Relaxed structures from a DFT study of these cases:
- TiBr4 adsorbed on a full inhibitor layer of aniline (bound by aniline → C6H6N* + ½ H2; 5.4 per nm²) on bare Cu(111)
- the reaction TiBr4 → TiBr3* + Br* at a full inhibitor layer of aniline (bound by aniline → C6H6N* + ½ H2; 5.4 per nm²) on bare Cu(111)
- the reaction [C6H6N]* + TiBr4 → Br* + [C6H6N]TiBr3 at a full inhibitor layer of aniline (bound by aniline → C6H6N* + ½ H2; 5.4 per nm²) on bare Cu(111)
- TiBr4 adsorbed on a full inhibitor layer of aniline (bound by aniline → C6H6N* + ½ H2; 5.4 per nm²), less one molecule per cell, on bare Cu(111)
- the reaction TiBr4 → TiBr3* + Br* at a full inhibitor layer of aniline (bound by aniline → C6H6N* + ½ H2; 5.4 per nm²), less one molecule per cell, on bare Cu(111)
- the reaction [C6H6N]* + TiBr4 → Br* + [C6H6N]TiBr3 at a full inhibitor layer of aniline (bound by aniline → C6H6N* + ½ H2; 5.4 per nm²), less one molecule per cell, on bare Cu(111)

They can include metastable forms and reference structures, such as a clean host or a free molecule. Learned potentials proposed many of the starting structures, and made any amorphous part.

A slab (Br4C42Cu108H42N7Ti), relaxed in r2SCAN+rVV10 with the first 54 atoms held:
204
Lattice="13.0813 0 0 -6.5407 11.3288 0 0 0 30" pbc="T T F"
Cu 2.907 0 6
Cu 7.267 0 6
Cu 11.628 0 6
Cu 0.727 1.259 6
Cu 5.087 1.259 6
Cu 9.448 1.259 6
Cu -1.454 2.518 6
Cu 2.907 2.518 6
Cu 7.267 2.518 6
Cu 0.727 3.776 6
Cu 5.087 3.776 6
Cu 9.448 3.776 6
Cu -1.454 5.035 6
Cu 2.907 5.035 6
Cu 7.267 5.035 6
Cu -3.634 6.294 6
Cu 0.727 6.294 6
Cu 5.087 6.294 6
Cu -1.454 7.553 6
Cu 2.907 7.553 6
Cu 7.267 7.553 6
Cu -3.634 8.811 6
Cu 0.727 8.811 6
Cu 5.087 8.811 6
Cu -5.814 10.07 6
Cu -1.453 10.07 6
Cu 2.907 10.07 6
Cu 1.454 0 8.056
Cu 5.814 0 8.056
Cu 10.174 0 8.056
Cu -0.727 1.259 8.056
Cu 3.634 1.259 8.056
Cu 7.994 1.259 8.056
Cu 1.454 2.518 8.056
Cu 5.814 2.518 8.056
Cu 10.174 2.518 8.056
Cu -0.727 3.776 8.056
Cu 3.634 3.776 8.056
Cu 7.994 3.776 8.056
Cu -2.907 5.035 8.056
Cu 1.454 5.035 8.056
Cu 5.814 5.035 8.056
Cu -0.727 6.294 8.056
Cu 3.634 6.294 8.056
Cu 7.994 6.294 8.056
Cu -2.907 7.553 8.056
Cu 1.454 7.553 8.056
Cu 5.814 7.553 8.056
Cu -5.087 8.811 8.056
Cu -0.727 8.811 8.056
Cu 3.634 8.811 8.056
Cu -2.907 10.07 8.056
Cu 1.454 10.07 8.056
Cu 5.814 10.07 8.056
Cu 8.713 2.508 10.044
Cu 6.551 1.206 10.093
Cu 10.904 1.235 10.092
Cu -0.001 2.497 10.088
Cu 4.348 2.51 10.104
Cu 2.174 3.736 10.089
Cu -2.172 3.761 10.063
Cu 6.497 3.755 10.1
Cu 4.352 5.014 10.079
Cu 8.717 5.034 10.077
Cu -2.216 6.273 10.116
Cu 2.156 6.324 10.117
Cu 6.544 6.301 10.093
Cu -0.004 7.523 10.099
Cu 4.355 7.547 10.089
Cu 8.704 7.538 10.095
Cu -2.167 8.813 10.084
Cu 2.176 8.797 10.084
Cu 4.371 10.042 10.126
Cu -4.388 10.074 10.107
Cu -2.211 11.305 10.108
Cu 2.154 11.323 10.087
Cu 6.535 11.303 10.139
Cu 2.208 1.247 10.192
Cu 0.004 5.048 10.152
Cu 6.533 8.775 10.224
Cu -0.029 10.069 10.164
Cu 5.14 1.237 12.026
Cu 9.368 3.755 12.02
Cu 2.868 5.081 12.003
Cu -3.625 8.796 12.013
Cu 2.847 10.117 12.044
Cu 9.421 1.265 12.068
Cu 7.254 2.483 12.064
Cu 11.634 2.501 12.091
Cu 0.74 3.774 12.088
Cu -1.482 5.019 12.125
Cu 7.23 4.976 12.06
Cu 5.108 6.244 12.058
Cu -1.465 7.531 12.086
Cu 0.715 8.756 12.071
Cu 0.742 1.227 12.165
Cu 5.114 3.751 12.249
Cu 9.453 6.255 12.21
Cu 2.95 7.542 12.166
Cu -1.477 10.042 12.248
Cu 7.261 10.052 12.232
Cu 5.073 11.324 12.177
Cu 2.97 2.495 12.264
Cu 7.297 7.457 12.3
Cu 5.09 8.759 12.269
Cu -3.662 11.279 12.312
Cu 7.277 0.009 12.352
Cu 0.699 6.292 12.358
N 3.958 3.512 13.822
N 3.805 8.365 13.793
N 8.583 6.863 13.865
N -2.419 10.735 13.859
H 3.353 4.324 13.966
H 3.263 9.205 14.004
H 4.328 0.384 14.083
Br 10.432 3.458 14.072
H -4.019 7.718 14.141
N 0.95 10.547 14.097
H 7.52 4.377 14.186
N 1.044 6.658 14.203
H 0.451 9.662 14.19
H 5.074 6.018 14.333
Br 0.771 2.922 14.367
H 1.946 7.091 14.38
Br 11.002 0.187 14.639
H 5.845 1.72 14.61
H -1.408 5.742 14.561
H -1.343 8.351 14.603
Br 7.282 9.502 14.704
Ti 0.252 0.505 14.766
H 8.432 1.621 14.819
C 4.166 7.846 15.048
C 4.197 3.021 15.112
C 7.788 4.895 15.111
C 8.304 6.192 15.062
C -2.477 10.11 15.126
C 4.795 6.61 15.208
C 5.186 2.075 15.403
C -0.781 5.658 15.443
C 0.52 6.176 15.378
C -1.846 8.894 15.404
C 1.259 10.971 15.374
C 8.328 0.915 15.638
H 2.951 0.4 15.99
H 2.691 4.288 15.984
H 3.355 9.528 16.111
C 3.427 3.518 16.178
C 3.854 8.576 16.205
C -3.097 10.784 16.189
H 7.249 3.232 16.323
C 7.646 4.234 16.318
C 8.57 6.829 16.287
H -4.151 7.847 16.285
H 0.674 9.114 16.299
C 5.067 6.122 16.476
C 1.074 10.105 16.474
N 0.531 0.992 16.614
H -2.293 4.712 16.621
C -1.278 5.093 16.605
H 5.536 5.159 16.577
C 1.275 6.183 16.573
H 2.271 6.607 16.566
C 5.369 1.633 16.708
H 0.881 1.94 16.735
C -1.775 8.425 16.713
H 6.117 0.882 16.914
C 8.752 1.258 16.914
H -1.246 7.508 16.92
H 9.219 2.224 17.071
H 6.204 9.824 17.185
C 3.64 3.098 17.479
C 7.979 4.85 17.52
C 8.417 6.169 17.494
C 4.134 8.086 17.469
C -3.05 10.298 17.484
C 4.742 6.847 17.617
C 0.766 5.633 17.738
C 4.613 2.145 17.755
C -0.506 5.061 17.764
C -2.364 9.121 17.757
C 1.434 10.482 17.754
C 0.429 0.396 17.864
C 8.576 0.39 17.986
C 6.536 10.404 18.036
H 3.053 3.54 18.277
H 3.862 8.683 18.333
H -3.53 10.854 18.28
H 8.655 6.695 18.413
H 7.864 4.314 18.455
H 1.376 5.652 18.636
H 4.963 6.44 18.597
H 1.271 9.787 18.572
H -0.902 4.628 18.675
H 4.779 1.792 18.766
H -2.295 8.743 18.77
H 1.122 2.162 18.878
H 8.897 0.673 18.98
C 0.807 1.13 19.002
C 6.541 9.827 19.296
H 6.221 8.796 19.398
C 0.799 0.546 20.257
C 6.95 10.548 20.413
H 1.105 1.129 21.119
H 6.953 10.087 21.393

A slab (Br4C42Cu108H42N7Ti), relaxed in r2SCAN+rVV10 with the first 54 atoms held:
204
Lattice="13.0813 0 0 -6.5407 11.3288 0 0 0 30" pbc="T T F"
Cu 2.907 0 6
Cu 7.267 0 6
Cu 11.628 0 6
Cu 0.727 1.259 6
Cu 5.087 1.259 6
Cu 9.448 1.259 6
Cu -1.454 2.518 6
Cu 2.907 2.518 6
Cu 7.267 2.518 6
Cu 0.727 3.776 6
Cu 5.087 3.776 6
Cu 9.448 3.776 6
Cu -1.454 5.035 6
Cu 2.907 5.035 6
Cu 7.267 5.035 6
Cu -3.634 6.294 6
Cu 0.727 6.294 6
Cu 5.087 6.294 6
Cu -1.454 7.553 6
Cu 2.907 7.553 6
Cu 7.267 7.553 6
Cu -3.634 8.811 6
Cu 0.727 8.811 6
Cu 5.087 8.811 6
Cu -5.814 10.07 6
Cu -1.453 10.07 6
Cu 2.907 10.07 6
Cu 1.454 0 8.056
Cu 5.814 0 8.056
Cu 10.174 0 8.056
Cu -0.727 1.259 8.056
Cu 3.634 1.259 8.056
Cu 7.994 1.259 8.056
Cu 1.454 2.518 8.056
Cu 5.814 2.518 8.056
Cu 10.174 2.518 8.056
Cu -0.727 3.776 8.056
Cu 3.634 3.776 8.056
Cu 7.994 3.776 8.056
Cu -2.907 5.035 8.056
Cu 1.454 5.035 8.056
Cu 5.814 5.035 8.056
Cu -0.727 6.294 8.056
Cu 3.634 6.294 8.056
Cu 7.994 6.294 8.056
Cu -2.907 7.553 8.056
Cu 1.454 7.553 8.056
Cu 5.814 7.553 8.056
Cu -5.087 8.811 8.056
Cu -0.727 8.811 8.056
Cu 3.634 8.811 8.056
Cu -2.907 10.07 8.056
Cu 1.454 10.07 8.056
Cu 5.814 10.07 8.056
Cu 8.679 0.002 10.066
Cu 6.524 1.207 10.098
Cu 2.187 1.273 10.129
Cu 10.892 1.255 10.087
Cu -0.024 2.519 10.12
Cu 4.343 2.514 10.115
Cu 8.71 2.523 10.075
Cu 2.164 3.748 10.112
Cu 6.496 3.749 10.102
Cu 10.903 3.755 10.101
Cu 4.357 5.01 10.076
Cu 8.728 5.033 10.106
Cu -2.208 6.266 10.131
Cu 2.179 6.318 10.101
Cu 6.548 6.291 10.089
Cu 8.714 7.519 10.114
Cu 4.365 7.55 10.08
Cu -2.179 8.787 10.05
Cu 2.15 8.776 10.108
Cu 4.37 10.048 10.085
Cu -4.387 10.06 10.077
Cu -2.193 11.318 10.064
Cu 6.539 11.303 10.097
Cu 0.012 5.05 10.161
Cu 0.013 7.546 10.157
Cu 6.547 8.774 10.192
Cu 0.019 10.014 10.158
Cu 2.875 5.09 12.011
Cu -3.614 8.828 12.035
Cu 2.828 10.121 11.969
Cu 5.06 1.21 12.086
Cu 9.375 1.237 12.067
Cu 0.748 1.263 12.094
Cu 7.225 2.459 12.08
Cu 9.372 3.718 12.099
Cu -1.435 5.048 12.141
Cu 7.223 4.956 12.06
Cu 5.102 6.243 12.054
Cu -1.493 7.567 12.088
Cu -1.543 10.051 12.051
Cu -3.644 11.326 12.119
Cu 5.08 11.311 12.082
Cu 11.611 2.497 12.178
Cu 5.083 3.747 12.242
Cu 0.737 3.757 12.193
Cu 3.02 7.593 12.152
Cu 5.151 8.798 12.207
Cu -5.783 10.067 12.179
Cu 2.918 2.484 12.302
Cu 0.744 6.3 12.259
Cu 9.427 6.291 12.301
Cu 7.261 7.462 12.261
Cu 0.641 11.296 12.259
Cu 0.693 8.781 12.571
N 3.886 8.679 13.733
N 3.878 3.492 13.809
N 8.359 7.031 13.885
H 3.426 9.585 13.866
H 3.315 4.33 13.97
N 1.093 7.213 13.958
N 0.262 10.39 13.957
Br 10.539 4.223 14.124
H 7.271 4.553 14.122
H 2.087 7.367 14.119
H -4.312 7.916 14.173
H -0.627 9.929 14.158
Br 11.337 0.839 14.312
H 8.315 1.185 14.454
H 5.312 1.285 14.488
H 5.111 6.394 14.492
H -1.509 6.9 14.606
Br -5.529 10.135 14.68
Br 0.74 3.232 15.032
C 4.253 8.299 15.033
C 4.237 3.06 15.093
C 7.58 5.021 15.063
C 8.112 6.315 15.061
C 0.559 6.869 15.201
C 0.84 10.726 15.19
C 8.161 0.55 15.325
C 4.975 1.894 15.327
C 4.87 7.078 15.308
C -0.812 6.723 15.422
Ti 0.504 0.962 15.88
H 3.467 10.102 15.91
H 3.246 4.715 16.038
H 2.94 0.961 16.118
H 2.495 6.811 16.143
C 3.96 9.158 16.105
H 7.082 3.275 16.185
C 3.831 3.818 16.202
C 7.476 4.282 16.228
C 1.431 6.666 16.286
C 8.444 6.875 16.305
H -4.253 7.89 16.344
H -0.029 9.073 16.267
C 0.581 9.965 16.344
H -2.553 10.183 16.476
C 8.667 0.931 16.559
C 5.298 1.523 16.628
H 9.249 1.841 16.634
C 5.173 6.73 16.615
C -1.282 6.333 16.669
H 5.864 0.621 16.797
N 2.164 0.755 16.756
H 5.643 5.778 16.807
H -2.346 6.192 16.805
H -1.485 3.091 17.154
N 12.473 0.591 17.352
C 7.858 4.832 17.449
C 4.263 8.799 17.407
C 4.156 3.44 17.493
C 8.317 6.145 17.478
C 0.954 6.299 17.53
C -2.99 10.223 17.469
C 1.088 10.351 17.575
H 6.007 10.924 17.571
C 8.403 0.174 17.695
C 4.896 2.286 17.717
C -0.411 6.116 17.731
C 4.875 7.578 17.674
C -3.965 11.191 17.747
C 11.383 2.615 18.106
H -1.845 8.572 18.205
H 3.989 9.473 18.212
C 11.789 1.292 18.331
H 3.824 4.055 18.322
H 1.657 6.15 18.343
H 7.769 4.248 18.358
H 8.592 6.616 18.417
C -2.595 9.319 18.444
H 0.868 9.746 18.447
H 8.789 0.487 18.658
H 5.145 1.968 18.722
H -0.788 5.807 18.698
H 5.119 7.287 18.689
H 10.368 4.319 18.887
C -4.524 11.239 19.03
C 10.692 3.305 19.089
H 1.293 0.682 19.26
C 11.5 0.693 19.567
C -3.162 9.365 19.713
H 5.286 11.003 19.75
C -4.124 10.33 19.999
C 10.397 2.704 20.309
C 10.81 1.396 20.543
H -2.85 8.661 20.475
H -4.556 10.389 20.991
H 9.851 3.248 21.069
H 10.592 0.918 21.491

A slab (C42Cu108H42N7), relaxed in r2SCAN+rVV10 with the first 54 atoms held:
199
Lattice="13.0813 0 0 -6.5407 11.3288 0 0 0 27.5" pbc="T T F"
Cu 2.907 0 6
Cu 7.267 0 6
Cu 11.628 0 6
Cu 0.727 1.259 6
Cu 5.087 1.259 6
Cu 9.448 1.259 6
Cu -1.454 2.518 6
Cu 2.907 2.518 6
Cu 7.267 2.518 6
Cu 0.727 3.776 6
Cu 5.087 3.776 6
Cu 9.448 3.776 6
Cu -1.454 5.035 6
Cu 2.907 5.035 6
Cu 7.267 5.035 6
Cu -3.634 6.294 6
Cu 0.727 6.294 6
Cu 5.087 6.294 6
Cu -1.454 7.553 6
Cu 2.907 7.553 6
Cu 7.267 7.553 6
Cu -3.634 8.811 6
Cu 0.727 8.811 6
Cu 5.087 8.811 6
Cu -5.814 10.07 6
Cu -1.453 10.07 6
Cu 2.907 10.07 6
Cu 1.454 0 8.055
Cu 5.814 0 8.055
Cu 10.174 0 8.055
Cu -0.727 1.259 8.055
Cu 3.634 1.259 8.055
Cu 7.994 1.259 8.055
Cu 1.454 2.518 8.055
Cu 5.814 2.518 8.055
Cu 10.174 2.518 8.055
Cu -0.727 3.776 8.055
Cu 3.634 3.776 8.055
Cu 7.994 3.776 8.055
Cu -2.907 5.035 8.055
Cu 1.454 5.035 8.055
Cu 5.814 5.035 8.055
Cu -0.727 6.294 8.055
Cu 3.634 6.294 8.055
Cu 7.994 6.294 8.055
Cu -2.907 7.553 8.055
Cu 1.454 7.553 8.055
Cu 5.814 7.553 8.055
Cu -5.087 8.811 8.055
Cu -0.727 8.811 8.055
Cu 3.634 8.811 8.055
Cu -2.907 10.07 8.055
Cu 1.454 10.07 8.055
Cu 5.814 10.07 8.055
Cu 0.015 0 10.096
Cu 6.539 1.214 10.109
Cu 10.889 1.228 10.063
Cu 2.179 1.274 10.129
Cu 0 2.481 10.102
Cu 4.367 2.501 10.088
Cu 8.706 2.511 10.063
Cu 2.18 3.769 10.105
Cu 10.899 3.758 10.07
Cu 4.317 5 10.132
Cu 8.71 5.025 10.113
Cu 0.013 5.05 10.088
Cu -2.208 6.276 10.113
Cu 2.185 6.308 10.134
Cu 6.549 6.259 10.07
Cu -4.327 7.546 10.126
Cu 4.357 7.537 10.091
Cu -2.18 8.794 10.091
Cu 2.166 8.789 10.113
Cu 6.505 8.795 10.089
Cu 4.368 10.034 10.09
Cu -4.354 10.051 10.123
Cu -2.223 11.304 10.135
Cu 2.141 11.316 10.073
Cu 6.514 3.792 10.172
Cu 0.026 7.55 10.167
Cu -0.032 10.048 10.161
Cu 5.12 6.234 12.039
Cu 7.248 7.554 12.005
Cu 2.929 10.122 12.015
Cu 5.105 1.201 12.081
Cu 9.447 1.251 12.071
Cu 7.29 2.478 12.082
Cu 11.605 2.47 12.092
Cu 0.688 3.719 12.057
Cu 9.48 3.697 12.09
Cu -1.457 4.979 12.073
Cu -1.44 7.487 12.088
Cu 7.213 10.014 12.073
Cu 5.074 11.317 12.085
Cu 2.795 0.066 12.185
Cu 2.96 2.56 12.153
Cu 5.116 3.742 12.249
Cu 2.809 5.089 12.18
Cu -3.592 6.223 12.247
Cu 2.983 7.592 12.176
Cu -3.637 8.752 12.233
Cu -1.528 10.024 12.174
Cu 0.666 1.246 12.259
Cu 7.308 4.998 12.264
Cu 0.698 6.301 12.254
Cu 0.774 8.818 12.263
Cu 5.106 8.778 12.281
Cu 0.724 11.317 12.269
N 3.949 3.26 13.804
N 8.283 5.871 13.818
N -2.64 9.577 13.794
N 1.775 0.709 13.865
H -0.346 3.965 13.93
N 1.687 5.761 13.887
N 4.001 8.144 13.862
N 0.749 10.126 13.88
H 5.392 5.777 13.968
H 7.637 9.422 14.009
H -3.097 10.457 14.038
H 9.659 0.099 14.063
H 3.354 4.03 14.113
H 7.915 6.79 14.069
H 2.186 1.57 14.222
H 6.223 1.83 14.157
H 8.666 3.238 14.242
H 2.283 6.511 14.229
H -1.588 7.107 14.221
H 3.544 8.982 14.218
H -0.186 9.892 14.212
C 0.071 4.216 14.913
C 5.103 6.207 14.932
C -5.667 10.003 14.91
C 1.211 0.031 14.96
C 5.593 1.908 15.045
C 4.392 2.619 14.979
C 1.107 5.152 15.009
C 8.6 5.242 15.037
C 4.396 7.411 14.995
C -2.299 8.989 15.022
C 1.54 10.305 15.023
C 2.747 11.019 15.007
C 8.773 3.86 15.135
C -1.749 7.708 15.123
H -1.325 2.945 15.911
C -0.502 3.64 16.036
H 6.042 4.599 15.99
H 6.684 8.283 15.953
C 6.918 9.338 16.021
H 10.944 0.477 16.113
H 2.738 3.341 16.138
C 5.485 5.524 16.08
C 1.015 0.697 16.178
H 1.253 1.748 16.245
C 3.654 2.764 16.161
C 8.691 6.004 16.21
H 8.596 7.084 16.153
C -2.524 9.708 16.208
H -2.936 10.712 16.153
C 3.46 11.273 16.173
H 7.009 0.901 16.284
C 6.051 1.397 16.25
C 1.552 5.483 16.3
C 4.076 7.893 16.271
H 0.185 9.236 16.31
C 1.098 9.817 16.266
H 9.097 2.183 16.415
C 8.998 3.259 16.363
H -1.074 6.148 16.41
H 2.352 6.205 16.413
C -1.455 7.156 16.359
H 3.529 8.817 16.353
C 6.74 10.009 17.224
C 0.521 0.032 17.29
C -0.043 3.969 17.308
C 5.17 6.028 17.338
C 5.311 1.55 17.417
C 4.103 2.234 17.361
C 0.991 4.895 17.425
C 8.913 5.399 17.436
C 4.462 7.22 17.42
C -2.224 9.154 17.442
C 1.781 10.117 17.434
C 2.966 10.854 17.404
C 9.064 4.02 17.525
C -1.686 7.874 17.528
H 6.357 9.482 18.09
H 0.388 0.583 18.215
H -0.498 3.526 18.186
H 5.478 5.494 18.229
H 3.506 2.375 18.256
H 8.976 6.017 18.325
H -2.413 9.734 18.339
H 3.512 11.069 18.314
H 5.682 1.15 18.354
H 1.365 5.176 18.404
H 4.195 7.638 18.385
H 1.389 9.753 18.378
H 9.225 3.54 18.484
H -1.457 7.43 18.49

A slab (BrC36Cu108H36N6), relaxed in r2SCAN+rVV10 with the first 54 atoms held:
187
Lattice="13.0813 0 0 -6.5407 11.3288 0 0 0 30" pbc="T T F"
Cu 2.907 0 6
Cu 7.267 0 6
Cu 11.628 0 6
Cu 0.727 1.259 6
Cu 5.087 1.259 6
Cu 9.448 1.259 6
Cu -1.454 2.518 6
Cu 2.907 2.518 6
Cu 7.267 2.518 6
Cu 0.727 3.776 6
Cu 5.087 3.776 6
Cu 9.448 3.776 6
Cu -1.454 5.035 6
Cu 2.907 5.035 6
Cu 7.267 5.035 6
Cu -3.634 6.294 6
Cu 0.727 6.294 6
Cu 5.087 6.294 6
Cu -1.454 7.553 6
Cu 2.907 7.553 6
Cu 7.267 7.553 6
Cu -3.634 8.811 6
Cu 0.727 8.811 6
Cu 5.087 8.811 6
Cu -5.814 10.07 6
Cu -1.453 10.07 6
Cu 2.907 10.07 6
Cu 1.454 0 8.056
Cu 5.814 0 8.056
Cu 10.174 0 8.056
Cu -0.727 1.259 8.056
Cu 3.634 1.259 8.056
Cu 7.994 1.259 8.056
Cu 1.454 2.518 8.056
Cu 5.814 2.518 8.056
Cu 10.174 2.518 8.056
Cu -0.727 3.776 8.056
Cu 3.634 3.776 8.056
Cu 7.994 3.776 8.056
Cu -2.907 5.035 8.056
Cu 1.454 5.035 8.056
Cu 5.814 5.035 8.056
Cu -0.727 6.294 8.056
Cu 3.634 6.294 8.056
Cu 7.994 6.294 8.056
Cu -2.907 7.553 8.056
Cu 1.454 7.553 8.056
Cu 5.814 7.553 8.056
Cu -5.087 8.811 8.056
Cu -0.727 8.811 8.056
Cu 3.634 8.811 8.056
Cu -2.907 10.07 8.056
Cu 1.454 10.07 8.056
Cu 5.814 10.07 8.056
Cu 6.54 1.219 10.111
Cu 10.9 1.219 10.084
Cu 2.17 1.281 10.101
Cu -0.007 2.496 10.084
Cu 4.361 2.501 10.098
Cu 8.7 2.514 10.063
Cu 2.19 3.769 10.119
Cu 10.891 3.76 10.066
Cu 4.32 4.999 10.136
Cu 8.7 5.026 10.114
Cu 0.013 5.054 10.09
Cu -2.215 6.272 10.112
Cu 2.189 6.308 10.141
Cu 6.547 6.261 10.071
Cu -4.33 7.539 10.122
Cu 4.363 7.54 10.088
Cu -2.184 8.79 10.096
Cu 2.169 8.788 10.105
Cu 6.515 8.81 10.106
Cu -4.372 10.029 10.098
Cu 4.376 10.051 10.1
Cu -6.533 11.315 10.09
Cu -2.179 11.295 10.077
Cu 2.135 11.317 10.069
Cu 6.506 3.79 10.178
Cu 0.028 7.546 10.163
Cu -0.027 10.039 10.166
Cu 2.874 0.026 12.007
Cu 5.129 6.226 12.043
Cu 7.248 7.563 12.009
Cu 2.92 10.133 12.007
Cu 5.097 1.184 12.077
Cu 9.435 1.258 12.065
Cu 7.278 2.468 12.092
Cu 11.6 2.502 12.082
Cu 0.687 3.725 12.056
Cu 9.466 3.704 12.088
Cu -1.465 4.983 12.075
Cu -1.441 7.477 12.077
Cu 7.279 10.038 12.142
Cu 11.617 0.009 12.152
Cu 0.725 1.263 12.154
Cu 2.917 2.469 12.226
Cu 2.822 5.077 12.187
Cu 9.458 6.224 12.246
Cu 2.996 7.61 12.17
Cu -3.655 8.742 12.238
Cu 5.126 8.784 12.229
Cu -1.55 10.012 12.186
Cu 5.085 3.717 12.257
Cu 7.285 4.963 12.277
Cu 0.703 6.288 12.265
Cu 0.769 8.811 12.256
Cu 0.704 11.316 12.263
N 3.968 3.161 13.808
N 8.196 5.92 13.794
N 4.003 8.252 13.822
N -2.727 9.552 13.813
N 1.782 5.783 13.865
N 0.709 10.135 13.858
H -0.03 3.771 14.009
H 4.859 5.675 13.986
H 7.711 6.797 13.997
H 9.422 0.404 14.142
H 3.31 3.864 14.144
H -1.711 7.044 14.107
H -3.188 10.417 14.094
H 2.337 6.576 14.179
H 3.596 9.119 14.169
H -0.214 9.858 14.189
Br -6.495 11.289 14.225
H 6.444 2.241 14.348
H 9.114 3.442 14.364
C 4.929 6.248 14.915
C 4.519 7.584 14.948
C 4.389 2.447 14.956
C 0.402 4.076 14.968
C 1.325 5.127 15.016
C 8.573 5.415 15.05
C -1.799 7.623 15.033
C -2.347 8.911 15.006
C 1.489 10.327 15.009
C 2.586 11.198 15.046
C 5.713 2.033 15.129
C 9.048 4.112 15.223
H 2.455 2.558 15.886
C 3.486 2.249 16.01
H -0.758 2.637 16.032
H 5.649 4.548 15.997
C -0.036 3.44 16.119
C 5.341 5.584 16.061
H 8.078 7.249 16.058
C 9.804 0.121 16.233
H 10.666 0.778 16.216
H -1.038 6.013 16.215
C 8.446 6.234 16.18
C -1.426 7.024 16.225
C 4.582 8.246 16.181
H 0.306 8.98 16.197
H 4.301 9.288 16.228
C -2.514 9.577 16.23
C 1.128 9.685 16.207
H -2.924 10.582 16.231
C 6.133 1.476 16.331
C 1.792 5.521 16.283
H 2.499 6.341 16.358
H 7.174 1.206 16.457
C 9.388 3.652 16.486
H 9.725 2.632 16.605
C 3.913 1.706 17.213
C 5.341 6.24 17.287
C 4.97 7.578 17.333
C 5.239 1.32 17.384
C 0.437 3.836 17.365
C 1.355 4.881 17.431
C 8.783 5.767 17.438
C -1.587 7.699 17.43
C -2.138 8.976 17.422
C 1.781 9.97 17.394
C 2.848 10.867 17.424
C 9.259 4.472 17.603
H 3.199 1.591 18.021
H 5.649 5.714 18.183
H 5.579 0.905 18.325
H 0.092 3.344 18.266
H 8.679 6.427 18.291
H 4.978 8.118 18.274
H 1.455 9.479 18.303
H 1.74 5.207 18.391
H -1.302 7.222 18.36
H -2.272 9.52 18.35
H 3.364 11.082 18.352
H 9.521 4.1 18.586

A molecule (Br3C6H6NTi), relaxed in r2SCAN+rVV10:
17
Br3C6H6NTi
N -0.394 1.498 -0.246
C 0.227 0.282 0.024
C -0.507 -0.91 0.016
C 0.125 -2.113 0.286
C 1.487 -2.153 0.564
C 2.218 -0.971 0.571
C 1.599 0.238 0.304
H 0.259 2.277 -0.205
H -1.568 -0.89 -0.201
H -0.454 -3.029 0.277
H 1.973 -3.097 0.774
H 3.28 -0.99 0.786
H 2.172 1.159 0.309
Ti -2.127 2.05 -0.693
Br -2.714 0.903 -2.651
Br -2.034 4.373 -0.964
Br -3.542 1.373 1.05
